formula & space group & system & method & remark & result \\
\hline
RuCl₃ on the Al/Ru-terminated (110) surface of RuAl & - & - & detailed balance with unit sticking on rev-vdW-DF2 & this method missed its lab check on binding energies; some starts fell apart, so it may be short-lived & log10 k_des(200 °C) in s⁻¹ -33.5; log10 k_des(300 °C) in s⁻¹ -24.4; log10 k_des(400 °C) in s⁻¹ -18.0 \\
α-Ga2O3 (R-3c) with Ti on 3.12% of the Ga sites (1.3×10²¹ cm⁻³) & - & periodic array of neutral dopants, at the undoped r2SCAN lattice, site symmetry 1, no spin-orbit coupling & TASK on r2SCAN geometries & not checked against measurements; another form is close in energy, and other methods may prefer it & percentage contribution of titanium to the conduction band minimum (CBM) 0.3 %; energy of the minority-spin conduction band edge relative to the majority-spin edge 0.015 eV \\
2×2 In adatom structure of clean InN(0001) & - & reaction NH3(g) → NH2* + H* (dissociative adsorption; NH2 goes to the In rest atom and H to the In adatom) at an adatom and the nearest rest atom (bare In and bare In), 1.30 nm² cell & HSE06-D3(BJ)//r2SCAN+rVV10 & not checked against measurements & E_ads before reaction (negative = bound) -1.47 eV \\
RhSi & Pnma, No. 62 & Ta at the Si position & optB86b-vdW on r2SCAN geometries & not checked against measurements & defect formation energy of dissolved Ta, chemical potentials fixed by bulk Ta and bulk Si 2.07 eV \\
NH₃/Ir(100) & - & - & detailed balance with unit sticking on rev-vdW-DF2 & this method missed its lab check on binding energies & log10 k_des(200 °C) in s⁻¹ 1.6; log10 k_des(300 °C) in s⁻¹ 4.0; log10 k_des(400 °C) in s⁻¹ 5.6 \\
H penetration into Mo(111) & - & the most weakly bound atom of an adsorbed layer of 9.7 H atoms/nm² (5 per cell), with the others left on the surface, from its most stable site up to 2.15 Å deep to that 2.15 to 4.3 Å deep & BEEF-vdW on rescaled rev-vdW-DF2 geometries & not checked against measurements & overall electronic energy barrier (w/o ZPVE) 0.17 eV \\
hexagonal La₂O₃ & P-3m1, No. 164 & Cr at the La position, net spin 5 μB at charge -2 and 4 μB at charge -3 & r2SCAN meta-GGA & one charge is never the lowest (negative U); the spin is unsure; it has rearranged away from the named sites; one vibration describes it poorly; the host also self-traps holes; from an extrapolated curve; such barriers missed their lab check, and real ones can be far lower & nonradiative hole capture barrier in the Marcus approximation, charge state -3 before capture 2.48 eV \\
gaseous Al(CF3) & - & name: (trifluoromethyl)aluminium & G0W0@ωB97X-D3(BJ)//ωB97X-D3(BJ) & - & ionisation energy of occupied level 1, counted from the highest, degenerate levels grouped 9.2 eV \\
Mg at the Σ7 (111) twist grain boundary in fcc Cu & - & substituting on the most compressed Cu site, one solute atom per 1.16 nm² & r2SCAN meta-GGA & this method missed its lab check & E_seg relative to a substitutional site in bulk Cu (negative if bound) 0.02 eV \\
TiSi & Pnma & interstitial Ru & RPBE on r2SCAN geometries & not checked against measurements & solution energy of Ru relative to bulk Ru 3.19 eV \\
a Ge dangling bond (backed by two O and one Ge) with added NH2 near the interface of GeO2 on Ge(001) (model 2) & - & 1.2 Å into the amorphous GeO2 from interface 1 & HSE06 hybrid DFT & one site in one model; the site was built around H, so may be tight; a lower structure may be missing; its depth differs with its charge; not checked against measurements & passivation reaction energy (negative = exothermic) with N₂ and H₂ molecules as reservoirs, E_F at mid-gap of Ge -1.77 eV; reaction energy for passivation by NH₃ with release of 1/2 H₂ (E_F at Ge mid-gap, negative = exothermic) -0.65 eV \\
α-Al₂O₃ & - & complex formed by Si at the Al position and Si at the Al position, in its lowest form at each charge & DD-r2SCAN & the pair may not be bound; not checked against measurements & relaxation volume ΔV_rel of the +2 charge state, Fermi energy at the valence band edge -4.4 Å^3; ΔV_rel (q = +2, E_F = E_C) 11.7 Å^3; ∂E^f/∂ε_biax, (001) plane, tensile ε > 0, q = +2, E_F = VBM 297 meV/%; strain sensitivity of the defect formation energy under [100] uniaxial tensile stress, signed minimum over orientations (q = +2, Fermi level at VBM) 104 meV/%; maximum strain derivative of the defect formation energy over orientations, uniaxial tension along [100], charge state +2, Fermi level at the VBM 107 meV/% \\
Co-substituted ZnO in the zinc blende structure, with a Co cation site fraction of 16.7% & - & stress-free, one quasi-random Zn40Co8O48 cell & HSE06 on r2SCAN+rVV10 geometries & not checked against measurements; a structure has almost no gap, so the k-mesh may be too coarse; an electronic state is unsure & relative energy with respect to the wurtzite phase 22.8 meV per formula unit \\
orthorhombic antipolar HfO₂ (space group No. 61, Pbca) containing neodymium on 6.25% of its cation sites and charge-balancing oxygen vacancies on 1.56% of its O sites & - & clamped to the polar phase's (001) plane at 0% biaxial strain, in its own lowest orientation, one quasi-random Hf30Nd2O63 cell & r2SCAN+rVV10 & - & cell volume per cation 33.65 Å^3; mean in-plane stress (tensile positive) 0.9 GPa \\
P-4m2 GaAlAs₂ doped with 1.4×10²¹ cm⁻³ Si (12.5% of the Al sites) & - & ordered alloy, periodic array of neutral dopants, at the undoped r2SCAN lattice, no spin-orbit coupling & LAK on r2SCAN geometries & not checked against measurements; the sampled k-points may miss some valleys & penetration of the Fermi level into the conduction band of the impurity-free host with as many electrons in a uniform positive background 0.496 eV \\
ruthenium (10-10) surface, bare before adsorption, with 13.1 × 10¹⁴ N atoms/cm² adsorbed & - & 0.92 nm² cell & r2SCAN+rVV10 & a rebuilt layer, which a real surface needn't reach; r2SCAN+rVV10's magnetism here may be an artefact & broken back-bond count per simulation cell 32 \\
monoclinic HfO2 & P21/c & Y on Hf's site next to interstitial Li, charge +1, spin 1/2, about C1 symmetry, nucleus: Hf with 7 O at 2.04 to 2.20 Å, 2.1 Å from the atom with the most spin & r2SCAN on HSE06 geometries & a lower, rearranged state exists; the isotropic part lacks core polarization & A_iso(¹⁷⁷Hf) -19.1 MHz; ¹⁷⁷Hf anisotropic hyperfine parameter b (A∥ = a + 2b) -0.60 MHz \\
NH₂NH(ads) → NH₂(ads) + NH(ads) on Rh(100) & - & - & harmonic transition-state theory on optB88-vdW//rev-vdW-DF2 & the same calculation in rev-vdW-DF2 missed its lab check on barriers & log10 of the forward rate constant in s⁻¹ at 200 °C 9.1; log10 of the forward rate constant in s⁻¹ at 300 °C 9.9; log10 of the forward rate constant in s⁻¹ at 400 °C 10.5; 300 °C reverse rate constant per site at unit coverages, log10(k/s⁻¹) -5.2 \\
Si–Si bond cleavage in the silicon cluster model SiH₃-SiH₃ by HF₂⁻ in aqueous solution & - & 4 further explicit waters, etchant at 1 mol/L, associative path & LC-ωPBE-D3(BJ)/SMD//B3LYP-D4 & this method missed its lab check; no saddle was found, so a constrained structure stands in for it & free energy of the Si–Si cleavage transition state TS2 at 25 °C relative to the reactants at infinite separation 109.0 kJ mol⁻¹ \\
amorphous TiO2 & - & reaction Ti-O + H2S → Ti-SH + H-O of one molecule with one Ti-O bond, at one 1.88 Å bond picked for a low transition state, with the attacked Ti bonded to 6 O, and the leaving O to 3 Ti at angles of 94° and 131° to the bond, before the molecule comes & r2SCAN+rVV10 & a learned potential made the glass & partial charge of the attacked titanium from Bader analysis 2.30 e; Bader charge of the leaving oxygen -1.18 e \\
the gas-phase protolysis In(OH)Cl2 + H2O → In(OH)2Cl + HCl & - & - & collision-limit rate theory on ωB97M-V//ωB97X-D3(BJ) & this method missed its lab check on rates; no saddle was found, and the real rate may be far lower & upper limit to log₁₀ k at 100 °C (high-pressure limit, k in cm³ molecule⁻¹ s⁻¹) -21.0; upper limit to log₁₀ k at 200 °C (high-pressure limit, k in cm³ molecule⁻¹ s⁻¹) -18.6; upper limit to log₁₀ k at 300 °C (high-pressure limit, k in cm³ molecule⁻¹ s⁻¹) -17.0; upper limit to log₁₀ k at 400 °C (high-pressure limit, k in cm³ molecule⁻¹ s⁻¹) -15.9 \\
(10-10) surface of AlN with one OH group bonded to each outermost aluminum and one hydrogen atom to each outermost nitrogen & - & band of the N-H stretch of weakly hydrogen-bonded NH bonded to three Al (the higher in wavenumber of 2 such; one mode per cell) at the reacting site after the step O-H* + MoO2Cl2 → O-MoO2Cl* + HCl, 0.9 nm² cell & GGA-PBEsol & not checked against measurements; the product may have lower forms; rough, from few k-points & total in-plane IR intensity per cell (both components added) 93 km/mol \\
wurtzite GaN & P6₃mc, No. 186 & Au interstitial defect, charge +2, spin 1/2, about Cs symmetry, nucleus: Ga with 4 N at 1.95 to 1.98 Å, 2.75 Å from the atom with the most spin & PBEsol on HSE06 geometries & - & net spin within the atom's Voronoi cell 0.001 electrons \\
perovskite BaZrO₃ with 4 Zr replaced by Hf in a supercell of 8 formula units & - & one quasi-random cell, stress-free, space group P42/mmc & r2SCAN+rVV10 & not checked against measurements & average Ba–ligand bond length 2.956 angstrom; shortest Ba–X bond (X = any bonded atom) 2.950 angstrom; Ba-site ECoN 12.0; largest barium shift from the ideal position 0.01 angstrom; average Zr–ligand bond length 2.095 angstrom; shortest Zr–X bond (X = any bonded atom) 2.088 angstrom \\
Ca/Mo co-substituted Pca2₁ HfO₂ (Ca on 3.12% of cation sites, Mo on 3.12% of cation sites) & - & stress-free, one quasi-random Hf30CaMoO64 cell, uniform polarization reversal with oxygen crossing the cation planes, through Pbcm & GGA-PBEsol & the same calculation in r2SCAN+rVV10 missed its lab check; real films switch at far lower fields & E_c,int from the path's maximum slope, forward direction 19.4 MV/cm; backward intrinsic coercive field (maximum-slope estimate from the switching path) 20.5 MV/cm \\
As-doped Si₃Ge (P-4m2, 1.04% of Si sites substituted, 3.8×10²⁰ cm⁻³) & - & ordered alloy, periodic array of neutral dopants, site beside 2 Si and 2 Ge, at the undoped r2SCAN lattice, site symmetry mm2, no spin-orbit coupling & r2SCAN meta-GGA & not checked against measurements; another form is close in energy, and other methods may prefer it & valence-band shift ΔE_v relative to the undoped crystal, aligned at the host cores -0.025 eV; unfolded spectral weight of the valence band maximum 99 %; As character at the top of the valence band 0.7 %; energy shift of the bottom of the conduction band on doping, with the cores of the host atoms lined up -0.028 eV; conduction-band-edge spectral weight after doping 99 %; percentage contribution of arsenic to the conduction band minimum (CBM) 1.1 % \\
a-Al₂SiO₅ & - & reaction Al-O + HCl → Al-Cl + H-O of one molecule with one Al-O bond, mean over 3 typical bonds & PBE0-D3(BJ) on r2SCAN+rVV10 geometries & the same calculation in r2SCAN+rVV10 missed its lab check on reaction energies; a learned potential made the glass; the search is unsure in glasses with a metal; many such bonds gave no path; at some sites the attacked bond doesn't fully break & reaction energy relative to the gas-phase molecule and the pristine glass (negative = exothermic) 1.45 eV \\
Ia-3 phase of In₂O₃ with lead incorporated at 1.56% of its indium sites (4.8×10²⁰ dopants per cm³) & - & periodic array of neutral dopants, site beside 6 O, at the undoped r2SCAN lattice, site symmetry 2, no spin-orbit coupling & r2SCAN meta-GGA & the same calculation in HSE06 missed its lab check; another form is close in energy, and other methods may prefer it & calculated band gap change of the undoped host at the same electron concentration in a jellium background -0.009 eV; optical band gap widening (undoped host, same electron concentration, jellium background) 0.846 eV; optical effective mass for the same electron doping modelled by a uniform neutralising background instead of dopants 0.329 m₀; bare free-carrier plasmon energy of the impurity-free host with the same number of added electrons in jellium 1.41 eV \\
N vacancy in the near-interface region of Si₃N₄ on polar-face GaN & - & 5.1 Å into the amorphous Si3N4 from interface 1, the Ga face, (0001), of GaN against Si3N4 & TASK & one site in one model; shallow levels aren't counted; includes a wider rearrangement of the stack; its rebonding leaves an atom further out short of a bond & lowest-energy charge state with the Fermi level at the GaN valence band edge 3 e \\
amorphous Ga₂O₃ & - & O atom (bonded to 3 Ga; 3.10 Å from the defect) at an O vacancy holding one H (charge +1; as H on metal; the missing O was bonded to 3 Ga; nearest metals Ga at 1.9 Å, Ga at 1.9 Å, Ga at 2.2 Å, Ga at 3.2 Å and Ga at 3.4 Å) & LAK on r2SCAN geometries & such values missed their lab check; a learned potential made the glass & ¹⁷O NMR quadrupolar coupling parameter C_Q 4.92 MHz \\
bare Al(111) surface & - & surface Al atom (bonded to 7 Al, and to O of the adsorbate; 0.2 Å above the adsorbate-free surface's top heavy atom) beside intact adsorbed HCOOH, coverage 0.91 per nm² & r2SCAN on r2SCAN+rVV10 geometries & - & ground-state QTAIM charge of Al 0.78 e; final-state partial charge on Al from Bader analysis, including the charge of the core hole -0.49 e \\
amorphous In-Ga-Zn oxide (In:Ga:Zn = 2:3:1) & - & Ga atom (bonded to 4 O; 2.69 Å from the defect) at interstitial H (charge -1; as H on metal; nearest metals Ga at 1.5 Å, Ga at 2.5 Å, Ga at 2.7 Å, In at 2.9 Å and In at 3.2 Å) & HSE06 on r2SCAN geometries & such values missed their lab check; a learned potential made the glass; usually not the lowest form at this charge & ⁷¹Ga quadrupolar coupling constant C_Q 8.9 MHz \\